Calculated properties

We ran DFT-r2SCAN on B3W2 (P6_3/mmc) and found that its ρ is 12.92 g/cm³, its ΔE vs. competing phases is 206 meV/atom, its cohesive energy is 7.07 eV per atom and its N(E_F) is 0.42 per eV per atom.